Compound, Case, Method, Remark, Smallest-magnitude principal value of the ⁶⁹Ga hyperfine tensor [MHz], Middle principal value of A(⁶⁹Ga) by magnitude [MHz], ⁶⁹Ga principal hyperfine coupling constant (largest in magnitude) [MHz]
gallium(III) phosphide, "hafnium-for-gallium substitution, charge 0, spin 1/2, about D2 symmetry, nucleus: Ga with 4 P at 2.35 to 2.36 Å, 3.9 Å from the atom with the most spin, mean of 4 alike, the lower in isotropic coupling's size of 2 such", HSE06, the isotropic part lacks core polarization, 21.8, 22.0, 23.1